Relaxed structures from a DFT study of an O vacancy holding one H in amorphous In-Sc oxide (In:Sc = 5:1)

They can include metastable forms and reference structures, such as a clean host or a free molecule. Learned potentials proposed many of the starting structures, and made any amorphous part.

A periodic cell (HIn50O89Sc10, charge -1), relaxed in HSE06:
150
Lattice="12.5252 0 0 0 12.5252 0 0 0 12.5252" pbc="T T T"
O 3.46 9.667 0.1
O 11.636 9.7 0.11
In 3.608 11.863 0.109
O 8.358 11.19 0.24
O 8.44 1.633 0.332
Sc 4.192 2.835 0.322
In 0.677 0.91 0.378
In 2.353 5.953 0.497
O 11.06 0.084 0.611
O 5.555 12.351 0.563
O 2.774 1.372 0.755
In 7.447 9.183 0.762
O 9.293 5.049 0.886
In 7.588 3.669 0.972
O 11.822 2.845 1.073
H 11.313 6.957 1.088
O 3.403 4.287 1.308
In 11.428 4.919 1.298
O 6.475 5.607 1.361
O 5.772 2.774 1.495
O 3.778 6.862 1.695
In 8.925 0.178 1.879
In 3.964 8.814 1.865
O 0.761 5.815 1.973
In 8.356 6.707 1.96
O 1.568 9.137 2.122
O 5.9 9.739 2.186
O 3.38 11.455 2.236
O 0.598 0.375 2.47
Sc 12.493 7.855 2.453
In 5.445 11.854 2.611
In 4.691 5.288 2.704
O 10.347 7.523 2.759
O 9.694 11.047 2.901
In 2.525 1.133 3.027
O 8.007 3.056 2.98
O 7.273 0.268 3.135
O 10.35 1.135 3.165
In 12.023 2.359 3.199
Sc 11.543 11.728 3.218
O 11.284 4.462 3.417
O 4.511 1.133 3.516
Sc 6.201 2.257 3.487
O 1.436 2.881 3.478
O 11.835 9.634 3.548
Sc 9.818 9.206 3.656
In 2.306 10.408 3.703
In 1.208 4.961 3.922
O 8.551 5.949 3.904
O 5.731 6.97 3.959
O 3.821 8.958 3.963
O 5.539 4.017 4.349
O 3.175 5.444 4.269
O 0.073 6.926 4.305
In 5.976 9.138 4.31
In 9.3 2.669 4.455
In 10.53 6.157 4.537
O 8.012 9.554 4.652
O 5.589 11.249 4.713
O 2.591 12.28 4.8
In 6.883 5.538 5.036
In 7.543 11.921 5.143
O 11.915 11.996 5.138
In 3.922 7.168 5.173
O 11.206 2.484 5.334
O 6.235 1.4 5.476
O 10.299 8.193 5.462
In 12.415 8.625 5.518
O 1.421 9.915 5.455
Sc 4.459 0.4 5.631
O 8.831 0.941 5.685
O 8.141 3.836 5.942
O 0.857 4.53 5.989
O 3.362 2.028 6.277
O 5.511 8.652 6.334
In 1.203 11.811 6.289
In 10.767 0.618 6.397
In 4.414 3.809 6.373
O 2.291 7.454 6.39
O 5.049 5.792 6.49
In 8.448 8.727 6.592
O 10.671 5.461 6.705
O 7.669 6.7 6.694
Sc 7.258 2.217 6.983
In 11.828 3.615 6.989
O 7.75 10.781 7.012
In 1.703 5.713 7.412
O 0.547 0.845 7.452
O 4.967 12.054 7.471
In 8.755 5.17 7.551
O 0.026 8.539 7.626
In 5.824 10.202 7.843
O 5.592 2.887 7.892
In 5.792 7.149 7.945
O 2.083 10.845 7.921
O 10.547 11.686 7.906
O 10.632 2.104 8.005
In 2.224 2.194 8.028
In 2.394 8.835 7.974
O 3.044 4.22 8.108
O 9.87 8.62 8.114
Sc 11.147 6.996 8.256
O 7.913 0.968 8.355
O 7.203 8.601 8.617
O 0.44 3.098 8.729
O 7.968 3.701 8.708
O 4.464 8.844 8.767
In 11.442 9.969 8.842
In 8.608 11.596 8.818
O 0.069 5.761 8.851
O 2.566 6.877 8.952
In 11.93 0.866 9.287
O 9.445 6.234 9.275
In 5.006 0.327 9.399
O 2.929 0.927 9.471
In 9.131 2.184 9.451
O 5.659 5.794 9.542
In 6.168 3.629 9.843
Sc 8.757 8.267 9.812
In 2.049 11.481 9.89
O 6.785 11.481 9.899
In 3.549 5.274 9.965
O 11.639 8.075 10.049
O 12.409 11.458 9.962
O 9.584 10.156 10.175
In 1.054 7.173 10.329
O 1.978 9.226 10.291
O 9.937 0.514 10.508
In 12.494 4.063 10.496
O 4.068 11.287 10.597
O 6.085 1.616 10.667
O 10.105 3.43 10.784
In 4.25 8.927 10.851
O 12.473 1.88 11.136
O 4.52 3.866 11.15
O 1.702 5.107 11.121
Sc 9.324 5.33 11.217
O 7.37 4.622 11.471
O 3.901 6.8 11.478
O 9.104 7.393 11.626
In 7.088 0.088 11.723
O 11.423 5.445 11.684
O 6.217 8.362 11.741
In 10.406 11.178 11.79
In 5.904 6.239 11.884
In 11.142 7.743 12.05
O 1.563 11.694 12.083
In 10.472 1.923 12.215
O 0.96 7.563 12.378
In 1.273 9.64 12.506

A periodic cell (HIn50O89Sc10, charge +1), relaxed in r2SCAN:
150
Lattice="12.5252 0 0 0 12.5252 0 0 0 12.5252" pbc="T T T"
In 3.641 11.825 0.14
Sc 4.389 2.771 0.184
O 0.792 7.621 0.178
O 11.67 10.008 0.236
O 8.489 11.364 0.244
In 0.829 1.157 0.27
O 3.285 9.648 0.34
O 8.534 1.575 0.399
In 2.383 5.727 0.53
O 5.743 11.836 0.542
O 11.136 0.076 0.584
In 7.157 9.804 0.624
O 2.937 1.393 0.666
O 12.053 2.955 0.705
In 7.576 3.469 0.863
O 9.175 4.932 0.888
O 6.284 5.54 1.201
O 5.854 2.439 1.431
O 3.531 4.172 1.352
In 11.335 4.814 1.371
In 4.364 8.537 1.718
In 8.058 6.454 1.843
O 8.333 8.485 1.758
In 9.142 0.105 1.988
O 0.752 5.522 1.97
O 3.245 6.884 2.034
Sc 11.975 11.155 1.979
O 11.017 7.735 2.156
O 0.705 0.274 2.281
Sc 0.475 7.595 2.316
O 0.914 9.677 2.27
O 3.408 11.641 2.268
O 5.915 9.804 2.36
O 10.179 10.847 2.746
In 5.485 11.932 2.684
In 4.584 5.27 2.79
In 2.635 1.115 2.949
O 10.259 1.614 2.879
O 7.861 3.431 2.981
O 7.399 0.243 3.154
Sc 9.569 9.009 3.257
O 1.356 2.693 3.528
O 10.985 4.554 3.459
O 4.574 1.2 3.584
Sc 6.276 2.303 3.561
In 12.157 1.568 3.688
In 2.387 10.457 3.678
O 5.678 6.989 3.825
O 8.628 6.504 3.855
O 3.765 8.912 3.878
In 1.209 4.752 3.967
In 9.465 3.097 4.191
O 0.216 6.857 4.227
O 5.562 4.071 4.356
In 5.95 9.207 4.4
O 3.161 5.311 4.467
In 10.626 6.267 4.564
O 8.047 9.688 4.571
O 5.571 11.309 4.785
O 2.629 12.265 4.855
In 6.942 5.668 4.96
O 12.007 12.44 5.002
O 10.507 8.343 5.127
In 3.839 7.19 5.208
O 1.024 10.034 5.172
In 7.516 12.034 5.225
O 11.164 2.586 5.365
O 6.243 1.457 5.522
Sc 4.443 0.46 5.704
O 8.785 1.098 5.677
In 0.178 8.311 5.704
O 8.219 4.08 5.802
O 0.756 4.632 6.009
In 1.104 11.832 6.247
O 3.346 2.104 6.272
In 4.408 3.904 6.334
In 10.674 0.717 6.373
O 5.129 5.886 6.449
O 5.36 8.688 6.356
In 8.678 8.876 6.405
O 2.165 7.462 6.467
O 7.696 6.945 6.624
O 10.708 5.66 6.736
Sc 7.382 2.357 6.935
In 11.737 3.689 7.016
O 7.718 10.797 7.045
In 8.748 5.382 7.498
O 4.915 12.045 7.548
O 0.583 0.833 7.571
In 1.57 5.594 7.612
O 12.521 8.466 7.773
O 5.613 2.917 7.857
In 5.832 7.209 7.944
In 5.763 10.187 7.893
O 10.533 11.784 7.9
In 2.242 2.199 8.032
O 1.842 10.777 7.954
O 10.615 2.206 8.074
O 9.805 8.609 8.077
O 3.158 4.303 8.154
In 2.296 8.781 8.18
O 7.88 1.168 8.478
O 7.972 3.833 8.517
Sc 11.097 7.02 8.464
O 0.626 3.393 8.551
In 11.339 9.959 8.84
In 8.514 11.745 8.819
O 7.064 8.685 8.877
O 4.36 8.808 8.851
O 12.412 5.729 9.142
O 2.314 6.86 9.123
In 11.779 0.753 9.227
O 9.397 6.297 9.353
In 4.961 0.303 9.496
O 2.919 0.948 9.522
In 9.107 2.464 9.571
O 5.666 5.87 9.555
In 6.152 3.621 9.775
Sc 8.653 8.253 9.932
In 1.932 11.584 9.892
In 3.54 5.374 9.997
O 6.761 11.671 10.039
O 9.453 10.271 10.058
O 12.243 11.385 10.086
O 11.458 8.185 10.258
O 1.845 9.182 10.435
O 9.894 0.67 10.528
In -0.001 3.918 10.483
In 0.782 7.121 10.602
O 3.961 11.196 10.619
O 10.436 3.591 10.782
O 0.074 1.782 10.911
In 4.043 8.985 10.95
O 5.676 1.668 10.967
O 7.749 3.814 11.233
O 1.607 5.073 11.216
O 4.698 4.163 11.25
Sc 9.252 5.32 11.253
O 7.938 6.874 11.476
O 3.799 6.838 11.6
In 10.407 11.278 11.608
In 5.918 6.368 11.736
In 7.113 0.321 11.813
O 11.137 5.941 12.047
H 9.346 8.749 11.973
O 1.569 11.789 12.065
In 10.521 1.95 12.238
O 5.727 8.528 12.336
In 10.883 8.002 12.491
In 1.23 9.706 12.458

A periodic cell (HIn50O89Sc10, charge +1), relaxed in HSE06:
150
Lattice="12.5252 0 0 0 12.5252 0 0 0 12.5252" pbc="T T T"
In 10.865 8.03 0.008
In 3.613 11.831 0.134
In 0.812 1.179 0.25
Sc 4.302 2.816 0.222
O 0.78 7.639 0.176
O 11.706 10.035 0.211
O 8.502 1.618 0.336
O 3.3 9.649 0.316
O 8.445 11.339 0.261
In 2.374 5.775 0.518
O 5.641 12.052 0.535
O 11.083 0.077 0.567
In 7.309 9.622 0.628
O 2.881 1.425 0.693
O 12.013 2.974 0.66
In 7.543 3.479 0.89
O 9.149 4.93 0.919
O 3.525 4.248 1.345
O 6.237 5.682 1.298
In 11.321 4.818 1.373
O 5.801 2.546 1.465
In 4.397 8.551 1.678
O 8.386 8.37 1.849
Sc 11.982 11.157 1.947
In 9.139 0.114 1.977
O 0.738 5.532 1.972
In 8.059 6.356 2.02
O 3.22 6.948 2.017
O 11.057 7.8 2.171
O 0.672 0.295 2.257
Sc 0.499 7.608 2.32
O 0.926 9.696 2.261
O 5.962 9.814 2.292
O 3.395 11.637 2.265
In 5.488 11.936 2.642
O 10.196 10.858 2.737
In 4.583 5.337 2.791
In 2.618 1.097 2.946
O 10.258 1.611 2.874
O 7.845 3.436 3.009
O 7.395 0.246 3.121
Sc 9.631 9.019 3.291
O 1.348 2.688 3.538
O 10.95 4.563 3.451
O 4.556 1.191 3.582
Sc 6.228 2.33 3.552
In 12.15 1.569 3.693
In 2.4 10.444 3.676
In 1.238 4.76 3.946
O 5.694 6.996 3.885
O 3.799 8.927 3.861
O 8.629 6.392 3.99
In 9.451 3.08 4.191
O 0.22 6.873 4.23
O 5.537 4.085 4.381
O 3.16 5.372 4.431
In 5.966 9.208 4.361
In 10.654 6.236 4.62
O 8.058 9.616 4.562
O 5.588 11.302 4.739
O 2.636 12.249 4.857
O 12.047 12.482 5.049
In 6.903 5.649 5.05
O 10.517 8.313 5.138
In 3.857 7.219 5.224
O 1.021 10.04 5.16
In 7.502 12.052 5.198
O 11.148 2.587 5.356
O 6.244 1.433 5.507
O 8.799 1.093 5.597
Sc 4.439 0.452 5.687
In 0.202 8.316 5.706
O 8.185 4.034 5.884
O 0.747 4.682 5.983
O 3.381 2.089 6.317
O 5.385 8.678 6.334
In 1.136 11.822 6.262
In 10.642 0.694 6.352
In 4.404 3.909 6.353
In 8.642 8.819 6.401
O 5.1 5.898 6.48
O 2.183 7.467 6.482
O 7.688 6.883 6.699
O 10.68 5.6 6.764
Sc 7.348 2.343 6.916
In 11.782 3.674 6.98
O 7.724 10.778 6.987
O 4.941 12.027 7.537
O 0.71 0.783 7.646
In 8.73 5.308 7.559
In 1.566 5.589 7.613
O 5.672 3.007 7.818
O 12.515 8.436 7.767
In 5.76 10.162 7.841
O 1.875 10.728 7.948
O 10.569 11.766 7.881
O 10.727 2.148 8.031
In 5.821 7.194 7.98
O 9.814 8.613 8.046
In 2.292 2.206 8.088
O 3.149 4.318 8.126
In 2.307 8.747 8.205
O 7.981 1.098 8.342
O 0.646 3.407 8.538
Sc 11.073 7.006 8.45
O 8.007 3.793 8.699
O 7.073 8.693 8.82
In 11.355 9.939 8.827
In 8.518 11.678 8.757
O 4.372 8.773 8.852
O 12.373 5.717 9.143
O 2.278 6.835 9.141
In 11.845 0.693 9.214
O 9.38 6.301 9.346
In 9.216 2.339 9.441
In 5.003 0.254 9.499
O 2.982 0.919 9.533
O 5.641 5.852 9.601
In 6.11 3.615 9.806
Sc 8.668 8.284 9.883
In 1.979 11.565 9.862
In 3.514 5.374 10.014
O 9.474 10.277 10.036
O 6.799 11.63 10.003
O 12.284 11.344 10.062
O 11.42 8.175 10.251
O 1.869 9.146 10.441
O 9.938 0.647 10.513
In 12.471 3.927 10.46
In 0.731 7.116 10.606
O 3.978 11.168 10.616
O 5.898 1.662 10.815
O 10.307 3.59 10.778
O 0.046 1.807 10.891
O 4.386 3.851 11.047
In 4.071 8.951 10.952
O 1.513 5.119 11.244
Sc 9.184 5.385 11.274
O 8.029 7.079 11.448
O 7.337 4.345 11.465
O 3.885 6.774 11.622
In 10.399 11.259 11.603
In 6.064 6.344 11.746
In 7.122 0.257 11.794
O 1.574 11.806 12.039
O 11.059 5.983 12.088
H 9.385 8.937 12.068
In 10.495 1.95 12.215
O 5.76 8.525 12.325
In 1.249 9.707 12.438

A periodic cell (HIn50O89Sc10, charge +1), relaxed in r2SCAN:
150
Lattice="12.5252 0 0 0 12.5252 0 0 0 12.5252" pbc="T T T"
In 1.293 9.683 0.031
O 0.902 7.558 0.137
O 8.469 11.325 0.122
In 3.682 11.841 0.103
O 8.471 1.665 0.242
Sc 4.255 2.805 0.22
O 3.513 9.655 0.16
O 11.68 9.771 0.155
In 0.728 0.935 0.364
In 6.968 9.849 0.439
O 5.794 11.846 0.465
O 11.087 0.119 0.605
In 2.353 5.818 0.552
H 8.792 8.15 0.596
O 2.876 1.349 0.692
In 7.553 3.541 0.833
O 9.197 4.984 0.861
O 11.825 2.903 1.097
O 3.487 4.209 1.34
O 6.303 5.585 1.278
O 5.816 2.553 1.395
In 11.329 4.952 1.409
O 8.468 8.438 1.528
In 9.003 0.176 1.809
In 3.974 8.679 1.883
In 8.075 6.367 1.995
O 0.749 5.657 2.052
O 3.403 6.782 2.088
O 1.711 9.252 2.191
O 5.866 9.687 2.218
O 3.429 11.581 2.242
Sc 0.364 7.785 2.412
O 0.635 0.368 2.455
In 5.481 11.888 2.638
In 4.663 5.233 2.781
O 9.71 10.998 2.841
O 8.005 3.217 2.925
In 2.588 1.13 2.995
O 7.33 0.296 3.073
O 10.355 1.109 3.141
Sc 11.594 11.575 3.101
In 12.079 2.277 3.178
Sc 9.646 9.124 3.339
O 11.719 9.35 3.284
O 4.56 1.18 3.534
Sc 6.276 2.263 3.476
O 1.483 2.871 3.464
O 10.977 4.351 3.494
In 2.487 10.458 3.775
O 8.674 6.377 3.925
O 5.807 6.944 3.881
In 1.323 4.91 3.996
O 3.896 8.933 4.008
In 9.404 2.768 4.346
O 5.649 4.037 4.312
O 0.078 6.876 4.278
In 6.028 9.164 4.322
O 3.286 5.25 4.557
O 8.062 9.638 4.576
In 10.621 6.07 4.699
O 5.617 11.28 4.707
O 2.625 12.297 4.842
O 11.887 11.815 5.044
In 6.976 5.589 5.057
In 7.589 11.979 5.12
In 4.011 7.162 5.221
O 10.272 8.195 5.248
O 11.319 2.411 5.293
In 12.322 8.674 5.43
O 1.413 9.877 5.421
O 6.286 1.416 5.458
Sc 4.485 0.462 5.655
O 8.854 1.034 5.654
O 8.241 3.953 5.879
O 0.818 4.549 6.014
O 3.356 2.077 6.242
In 10.794 0.583 6.288
In 4.346 3.911 6.267
O 5.576 8.674 6.335
In 1.168 11.789 6.265
O 2.345 7.412 6.389
O 5.2 5.824 6.494
In 8.535 8.799 6.514
O 7.749 6.796 6.694
O 10.721 5.487 6.783
Sc 7.302 2.295 6.937
In 11.83 3.552 6.989
O 7.785 10.824 6.987
O 0.521 0.875 7.364
In 1.633 5.749 7.46
O 4.904 12.045 7.471
In 8.778 5.247 7.586
O 0.017 8.468 7.586
O 5.578 2.942 7.812
O 10.589 2.111 7.941
In 2.344 8.823 7.931
In 5.861 10.237 7.878
O 10.603 11.721 7.869
In 2.227 2.229 7.995
In 5.858 7.214 7.954
O 1.786 10.787 8.004
O 3.029 4.283 8.106
O 9.906 8.636 8.07
O 7.853 1.051 8.39
Sc 11.169 7.013 8.367
O 7.943 3.759 8.671
O 7.216 8.677 8.688
O 4.411 8.873 8.733
O 0.424 3.057 8.759
In 11.491 9.983 8.807
In 8.64 11.676 8.784
O 0.037 5.728 8.965
O 2.454 6.95 9.032
In 11.934 0.916 9.23
O 9.416 6.301 9.344
In 4.961 0.333 9.397
In 9.152 2.28 9.426
O 2.882 0.931 9.453
O 5.62 5.881 9.556
In 6.109 3.658 9.758
Sc 8.799 8.347 9.838
In 1.99 11.511 9.935
O 6.779 11.545 9.877
In 3.485 5.348 9.962
O 9.59 10.227 10.118
O 12.313 11.5 10.059
O 11.574 8.104 10.178
O 1.908 9.223 10.444
O 9.925 0.596 10.466
In 12.441 4.093 10.525
In 0.97 7.2 10.493
O 4.034 11.267 10.576
O 10.189 3.531 10.75
O 5.876 1.673 10.784
In 4.15 8.929 10.825
O 12.491 1.897 11.146
O 4.539 4.008 11.145
O 1.656 5.138 11.175
Sc 9.321 5.397 11.238
O 7.371 4.608 11.408
In 7.18 0.242 11.623
O 3.836 6.822 11.611
O 9.043 7.478 11.746
O 6.147 8.418 11.707
In 10.571 11.24 11.668
O 11.396 5.564 11.812
In 5.884 6.233 11.757
O 1.604 11.719 12.096
In 10.528 1.973 12.193
In 11.12 7.751 12.352

A periodic cell (HIn50O89Sc10, charge +1), relaxed in HSE06:
150
Lattice="12.5252 0 0 0 12.5252 0 0 0 12.5252" pbc="T T T"
In 1.279 9.676 0.016
O 0.907 7.561 0.122
O 11.675 9.762 0.095
O 8.452 11.325 0.136
In 3.667 11.83 0.111
O 8.479 1.655 0.244
Sc 4.229 2.828 0.239
O 3.494 9.65 0.159
In 0.73 0.913 0.356
In 6.945 9.865 0.459
O 5.776 11.851 0.473
O 11.095 0.123 0.578
In 2.358 5.844 0.556
H 8.791 8.181 0.62
O 2.872 1.343 0.699
In 7.557 3.532 0.834
O 9.202 4.954 0.845
O 11.803 2.928 1.095
O 3.494 4.242 1.342
O 6.338 5.621 1.29
O 5.811 2.578 1.386
In 11.34 4.98 1.4
O 8.453 8.445 1.535
In 8.987 0.19 1.82
In 3.949 8.713 1.898
In 8.134 6.358 1.975
O 3.456 6.803 2.042
O 0.766 5.681 2.066
O 1.694 9.248 2.188
O 5.846 9.699 2.228
O 3.42 11.569 2.25
O 0.629 0.387 2.448
Sc 0.33 7.798 2.419
In 5.463 11.889 2.648
In 4.678 5.27 2.778
O 8.009 3.159 2.921
O 9.703 11.029 2.859
In 2.571 1.13 3.009
O 7.309 0.288 3.069
O 10.373 1.108 3.128
Sc 11.574 11.635 3.136
In 12.064 2.314 3.161
Sc 9.647 9.157 3.338
O 11.7 9.376 3.284
O 4.544 1.179 3.534
Sc 6.26 2.268 3.47
O 1.468 2.875 3.472
O 10.975 4.359 3.482
In 2.464 10.455 3.779
O 8.661 6.311 3.918
O 5.788 6.957 3.92
In 1.334 4.915 3.996
O 3.879 8.942 4.02
O 5.649 4.052 4.295
O 0.052 6.891 4.277
In 6.013 9.165 4.329
In 9.398 2.762 4.352
O 3.285 5.281 4.541
O 8.045 9.609 4.572
In 10.611 6.066 4.692
O 5.617 11.282 4.71
O 2.625 12.29 4.853
In 6.963 5.591 5.061
O 11.894 11.868 5.062
In 7.57 11.989 5.127
In 4.006 7.168 5.238
O 10.254 8.187 5.231
O 11.3 2.424 5.298
In 12.295 8.672 5.431
O 1.353 9.896 5.387
O 6.281 1.415 5.456
O 8.857 1.023 5.632
Sc 4.484 0.461 5.662
O 8.227 3.943 5.883
O 0.812 4.578 6.011
In 10.783 0.593 6.307
O 3.378 2.084 6.268
In 4.358 3.916 6.291
O 5.569 8.665 6.342
In 1.172 11.782 6.279
O 2.36 7.416 6.427
O 5.189 5.827 6.504
In 8.528 8.782 6.503
O 7.744 6.78 6.698
O 10.707 5.475 6.773
Sc 7.299 2.296 6.935
In 11.845 3.557 6.981
O 7.77 10.8 6.974
O 0.554 0.856 7.399
In 1.645 5.742 7.471
O 4.945 12.044 7.479
In 8.775 5.234 7.584
O 12.52 8.495 7.582
O 5.612 2.988 7.801
O 10.571 11.693 7.843
O 10.63 2.103 7.947
In 5.851 10.212 7.858
In 2.243 2.222 8.014
In 5.861 7.202 7.967
In 2.351 8.805 7.976
O 1.896 10.781 7.974
O 3.031 4.282 8.112
O 9.891 8.618 8.06
O 7.898 1.043 8.352
Sc 11.169 7.012 8.37
O 7.967 3.749 8.691
O 7.211 8.661 8.697
O 0.441 3.067 8.752
O 4.424 8.857 8.756
In 11.456 9.981 8.803
In 8.626 11.659 8.76
O 0.038 5.727 8.947
O 2.445 6.932 9.057
In 11.961 0.925 9.246
O 9.421 6.287 9.332
In 4.973 0.3 9.412
O 2.905 0.909 9.441
In 9.176 2.258 9.409
O 5.621 5.874 9.573
In 6.119 3.659 9.766
Sc 8.808 8.333 9.829
In 2.007 11.495 9.913
O 6.805 11.555 9.89
In 3.492 5.34 9.981
O 12.341 11.495 10.003
O 9.591 10.228 10.109
O 11.567 8.086 10.168
O 1.916 9.214 10.432
O 9.972 0.603 10.463
In 12.453 4.095 10.518
In 0.952 7.191 10.496
O 4.035 11.263 10.594
O 5.933 1.656 10.735
O 10.185 3.511 10.743
In 4.147 8.918 10.839
O 4.499 3.929 11.103
O 12.513 1.908 11.154
O 1.655 5.149 11.185
Sc 9.329 5.381 11.227
O 7.354 4.622 11.422
In 7.175 0.235 11.636
O 3.868 6.803 11.607
O 9.04 7.458 11.726
O 6.134 8.437 11.736
In 10.559 11.245 11.66
O 11.397 5.544 11.786
In 5.913 6.264 11.772
O 1.604 11.709 12.082
In 10.538 1.977 12.19
In 11.104 7.735 12.372

A periodic cell (HIn50O89Sc10, charge +1), relaxed in r2SCAN:
150
Lattice="12.5252 0 0 0 12.5252 0 0 0 12.5252" pbc="T T T"
O 0.923 7.56 0.14
O 3.481 9.659 0.129
O 11.675 9.771 0.149
O 8.483 11.407 0.142
In 3.685 11.841 0.096
Sc 4.29 2.805 0.203
O 8.483 1.722 0.28
In 0.729 0.936 0.365
In 2.38 5.829 0.539
In 7.06 9.845 0.474
O 5.788 11.874 0.478
O 11.106 0.119 0.607
O 2.888 1.361 0.687
O 9.265 4.953 0.789
In 7.589 3.631 0.903
O 11.89 2.869 1.069
O 6.414 5.696 1.22
O 3.548 4.237 1.318
In 11.381 4.905 1.347
In 8.219 6.767 1.306
O 5.843 2.603 1.396
O 8.439 8.768 1.663
In 9.021 0.194 1.834
In 3.955 8.705 1.85
O 0.767 5.657 2.03
O 3.441 6.794 2.069
O 1.707 9.273 2.178
O 5.814 9.707 2.201
O 3.421 11.578 2.236
Sc 0.376 7.804 2.38
O 0.636 0.364 2.465
H 10.251 6.862 2.462
In 5.481 11.88 2.635
In 4.729 5.274 2.738
In 2.595 1.117 2.979
O 7.968 3.308 2.997
O 9.73 11.084 2.956
O 7.324 0.312 3.078
O 10.321 1.234 3.101
O 9.511 6.829 3.134
Sc 11.635 11.488 3.11
In 12.106 2.264 3.183
Sc 9.576 9.138 3.35
O 11.704 9.336 3.283
O 4.561 1.169 3.528
Sc 6.275 2.25 3.463
O 1.509 2.87 3.463
O 11.029 4.359 3.489
In 2.503 10.451 3.777
O 5.874 6.904 3.898
In 1.35 4.913 3.964
O 3.9 8.908 3.989
In 9.422 2.781 4.33
O 5.567 3.995 4.306
O 0.152 6.913 4.266
In 6.041 9.14 4.277
O 3.293 5.283 4.541
O 8.047 9.623 4.639
O 5.623 11.262 4.71
In 10.778 6.053 4.75
O 2.632 12.289 4.838
In 6.841 5.496 5.101
O 11.892 11.803 5.06
In 7.592 11.979 5.12
In 3.973 7.183 5.227
O 11.329 2.389 5.298
O 10.282 8.131 5.345
In 12.309 8.7 5.436
O 1.41 9.876 5.406
O 6.279 1.412 5.455
Sc 4.482 0.455 5.648
O 8.849 1.045 5.654
O 8.223 3.992 5.829
O 0.772 4.597 5.978
In 10.779 0.557 6.293
O 3.332 2.051 6.252
In 4.283 3.897 6.261
O 5.525 8.642 6.294
In 1.182 11.782 6.268
O 2.334 7.423 6.432
O 5.162 5.808 6.501
O 7.776 6.773 6.545
In 8.536 8.804 6.558
O 10.725 5.445 6.8
Sc 7.291 2.289 6.926
In 11.849 3.518 6.986
O 7.753 10.834 7.008
O 0.525 0.846 7.391
In 8.764 5.256 7.549
In 1.605 5.747 7.463
O 4.912 12.056 7.473
O 12.523 8.498 7.618
O 5.581 2.979 7.782
In 5.809 10.214 7.781
O 10.596 2.077 7.936
In 5.814 7.211 7.936
O 10.557 11.702 7.891
In 2.233 2.193 8.024
In 2.304 8.814 8.001
O 1.899 10.814 7.979
O 3.006 4.273 8.093
O 9.874 8.632 8.128
O 7.813 1.042 8.383
Sc 11.15 7.018 8.38
O 7.963 3.749 8.639
O 7.219 8.637 8.607
O 0.441 3.057 8.74
O 4.42 8.85 8.727
In 8.598 11.66 8.823
In 11.434 9.964 8.855
O 0.015 5.724 8.966
O 2.415 6.927 9.059
In 11.912 0.877 9.236
O 9.385 6.289 9.303
In 4.988 0.295 9.422
In 9.144 2.244 9.402
O 2.912 0.928 9.487
O 5.621 5.869 9.521
In 6.122 3.646 9.745
In 3.473 5.341 9.948
Sc 8.733 8.305 9.876
In 1.993 11.51 9.925
O 6.788 11.574 9.954
O 12.31 11.47 10.057
O 11.51 8.072 10.223
O 9.532 10.185 10.175
O 1.886 9.214 10.399
O 9.905 0.569 10.469
In 12.467 4.057 10.516
In 0.914 7.166 10.524
O 4.036 11.241 10.571
O 10.223 3.468 10.699
O 5.846 1.691 10.801
In 4.185 8.941 10.824
O 12.494 1.866 11.121
O 4.566 4.048 11.147
O 1.673 5.11 11.18
Sc 9.346 5.297 11.151
O 7.383 4.571 11.377
O 3.845 6.839 11.586
In 7.178 0.301 11.678
In 5.868 6.202 11.702
O 8.928 7.299 11.745
O 6.194 8.431 11.693
In 10.531 11.233 11.7
O 11.431 5.528 11.758
O 1.609 11.726 12.083
In 10.528 1.958 12.193
In 11.025 7.754 12.418
In 1.274 9.683 12.51
